compound & symmetry & case & theory & remark & result \\
\hline
gas-phase dissociative ionization e⁻ + ZrCl(OMe)3 → ZrCl(OMe)2 + OCH3⁺ (rearranged) + 2 e⁻ & - & - & B2GP-PLYP-D3(BJ)//ωB97X-D3(BJ) & not checked against measurements & thermochemical threshold energy at 0 K 12.14 eV \\
reaction WH(Cp)* → WH* + (Cp)* on W(110) & - & - & RPBE//rev-vdW-DF2 & this method puts whole depositions too far uphill & reaction energy (each species adsorbed separately) 0.90 eV \\
a-SiBCN (8 at.% H, Si$_{28}$B$_{24}$N$_{54}$C$_{8}$H$_{10}$ supercell) & - & reaction Si-C + NH3 → Si-NH2 + H-C of one molecule with one Si-C bond, single typical site: bond length 1.81 Å, Si under attack with 2 N and 2 C neighbors, departing C with 2 B and 2 Si neighbors and angles to the bond of 81°, 104° and 132° & rev-vdW-DF2 on r2SCAN+rVV10 geometries & the same calculation in r2SCAN+rVV10 missed its lab check on reaction energies; the glass is a bond-switching model; other bonds change too; this glass's gap and easiest reactions may be those of defects; the attacked bond doesn't fully break & reaction energy (from the free gas and the empty glass, negative if favourable) 2.85 eV \\
the Ru adatom on Al/Ru-terminated Os2Al3-type Ru2Al3(112) & - & ideal cut, lowest-energy termination & r2SCAN + transition-state theory with r2SCAN vibrations & this method missed its lab check on pure metals' adatoms; a lower path may exist; uses lower magnetic states in which it wasn't relaxed; this ideal face wouldn't be stable in equilibrium & log10 of the defect's own diffusion coefficient in cm²/s at 300 °C (across [-110]) -17.2; log10 of the surface mass-transport diffusivity δD in cm³/s at 100 °C (across [-110], stoichiometric crystal) -48.1; log10 of the surface mass-transport diffusivity δD in cm³/s at 300 °C (across [-110], stoichiometric crystal) -34.7; log10 of the surface mass-transport diffusivity δD in cm³/s at 400 °C (across [-110], stoichiometric crystal) -30.9 \\
the aqueous cleavage of the Si-Br bond of Si(SiH3)3-Br (a cluster model of silicon after a halogen's etch) by water (helped by F⁻) & - & 3 further explicit waters, etchant at 1 mol/L, an alternative to the lowest path found, direct path with no adduct & LC-ωPBE-D3(BJ)/SMD//B3LYP-D4 & this method missed its lab check; rough, as a constrained structure stands in for a saddle & Gibbs energy barrier at 25 °C (largest rise from the reactants or any minimum reached first) 32.6 kJ/mol \\
LaSi$_{2}$ & I4$_{1}$/amd & La_Si-V_Si pair & RPBE & the same calculation in r2SCAN missed its lab check on diffusion in compounds & migration barrier (in the basal plane) 2.54 eV; activation energy of diffusion, formation plus migration (in the basal plane, stoichiometric crystal at 300 °C) 6.65 eV; migration barrier counted from the lowest metastable state on its path (in the basal plane) 1.72 eV; migration barrier (along c) 2.54 eV; activation energy of diffusion, formation plus migration (along c, stoichiometric crystal at 300 °C) 6.65 eV; migration barrier counted from the lowest metastable state on its path (along c) 1.72 eV \\
gas-phase reaction Ti(MeCp)Me3 → Ti(MeCp)Me2 + Me & - & - & a collision-limit estimate on r2SCAN-D4//PBE0-D3(BJ) & not checked against measurements & log10 of an upper bound on the high-pressure rate constant in s⁻¹ (200 °C) -7.1; log10 of an upper bound on the high-pressure rate constant in s⁻¹ (300 °C) -2.6; log10 of an upper bound on the high-pressure rate constant in s⁻¹ (400 °C) 0.5 \\
α-AlF3(01-12) with one added AlF3 unit & - & ligand transfer F* + HCOOH → HCOO* + HF, which hands HCOO to the added Al atom (originally bonded to 5 F), 1.92 nm² cell & HSE06-D3(BJ)//r2SCAN+rVV10 & not checked against measurements & adsorption energy before reaction (negative if bound) -2.01 eV; reaction energy (from the separated reactants to the adsorbed products, before desorption) -0.90 eV; reaction energy (from the separated reactants to the separated products, in the surface's lowest form found) -0.24 eV \\